Co2B in I4/mcm, Ag substituting for Co, 1 in 16 | HSE06 (remark: doubtful: the cell isn't fully relaxed) | density of states within about 0.4 eV of the Fermi level: 0.203 states/eV per atom | spin polarisation near the Fermi level: 6.73 % | net spin moment of the cell: 21.97 μB | largest spin moment on one atom: 1.889 μB
Ga2MoNb2 in P4/mbm, no. 127, neutral niobium-on-gallium antisite (Nb_{Ga}), 30-atom cell | HSE06 | density of states within about 0.4 eV of the Fermi level: 0.363 states/eV per atom
Ni2Pd4Fe3 in C2/m, no. 12 | optB88-vdW | density of states within about 0.4 eV of the Fermi level: 0.895 states/eV per atom | spin polarisation near the Fermi level: -63.52 % | largest spin moment on one atom: 3.161 μB
Ti8C5 in R-3m | MS-B86bl | density of states within about 0.4 eV of the Fermi level: 0.470 states/eV per atom
TaB in Cmcm, Cl substituting for B, 7.14% Cl | LDA | density of states within about 0.4 eV of the Fermi level: 0.301 states/eV per atom
InAg2Y in Fm-3m, no. 225 | MVS | density of states within about 0.4 eV of the Fermi level: 0.342 states/eV per atom
AgAu2 in Pnma, no. 62, neutral gold vacancy (V_{Au}) (site 2 of 2), 24-atom cell | PBEsol | density of states within about 0.4 eV of the Fermi level: 0.268 states/eV per atom
CoGdSi3 in I4mm, no. 107, substitutional bismuth impurity at the silicon site (Bi_{Si}) (5-fold site), 1 in 15 | HSE06 | density of states within about 0.4 eV of the Fermi level: 0.266 states/eV per atom | spin polarisation near the Fermi level: 5.12 % | net spin moment of the cell: 34.92 μB | largest spin moment on one atom: 7.079 μB
Sn4AuPt2 in R-3m, no. 166 | SOGGA | density of states within about 0.4 eV of the Fermi level: 0.345 states/eV per atom
NiRu3Sc2 in R-3m, no. 166 | AM05 | density of states within about 0.4 eV of the Fermi level: 0.862 states/eV per atom
VWNb3C5 in R3m, no. 160 | r2SCAN | density of states within about 0.4 eV of the Fermi level: 0.449 states/eV per atom
Al5Pd in I4/mcm, no. 140, neutral nitrogen interstitial defect (N_{i}), 48-atom cell | revTPSS | density of states within about 0.4 eV of the Fermi level: 0.267 states/eV per atom
Al5FeHf in P4/mmm, no. 123, substitutional cobalt impurity at the iron site (Co_{Fe}), 1 in 4 | rev-vdW-DF2 | density of states within about 0.4 eV of the Fermi level: 0.384 states/eV per atom
MoWNb2Se8 in P-6m2, no. 187, substitutional tantalum impurity at the niobium site (Ta_{Nb}), 1 in 6 | rev-vdW-DF2 | density of states within about 0.4 eV of the Fermi level: 0.411 states/eV per atom
Sn2Ca6NS in Fm-3m, no. 225 | LDA | density of states within about 0.4 eV of the Fermi level: 0.516 states/eV per atom
ZnIr4Nb5 in P4/mmm, no. 123, substitutional tantalum impurity at the niobium site (Ta_{Nb}) (site 2 of 3), 1 in 20 | r2SCAN+SOC | density of states within about 0.4 eV of the Fermi level: 0.781 states/eV per atom
A15 V3Ge in Pm-3n, no. 223, substitutional rhenium impurity at the vanadium site (Re_{V}), 1 in 24 | LDA | density of states within about 0.4 eV of the Fermi level: 1.228 states/eV per atom
In3Tl3Au6Ba2 in Pm, no. 6 | PBEsol | density of states within about 0.4 eV of the Fermi level: 0.374 states/eV per atom | highest zone-centre vibration of the computed cell: 146.5 cm⁻¹ | energy of mixing from BaAu3In3 and BaAu3Tl3 in the Pmmn structure: 3.197 meV/atom | Poisson's ratio (Hill average): 0.342 | longitudinal speed of sound in a polycrystal: 2.846 km/s | transverse speed of sound in a polycrystal: 1.395 km/s
A15 V3Si | HSE12s | density of states within about 0.4 eV of the Fermi level: 0.974 states/eV per atom
HfY2CaAs4 in P2/m, no. 10, substitutional lanthanum impurity at the calcium site (La_{Ca}), 1 in 4 | HISS | density of states within about 0.4 eV of the Fermi level: 0.099 states/eV per atom
IrRuYSi2 in I-4m2, no. 119 | optB86b-vdW | density of states within about 0.4 eV of the Fermi level: 0.347 states/eV per atom
AgNi2Te3 in P-3m1, no. 164 | vdW-DF2 | density of states within about 0.4 eV of the Fermi level: 0.365 states/eV per atom
Al3CuCo3Ru in P4mm, no. 99, neutral aluminum vacancy (V_{Al}) (next to 5 Al, 5 Co and 4 Ru), 32-atom cell | r2SCAN+rVV10 | density of states within about 0.4 eV of the Fermi level: 0.641 states/eV per atom | spin polarisation near the Fermi level: -37.03 % | net spin moment of the cell: 17.56 μB | largest spin moment on one atom: 2.046 μB
Lu3AlN in Pm-3m | PBEsol | density of states within about 0.4 eV of the Fermi level: 0.367 states/eV per atom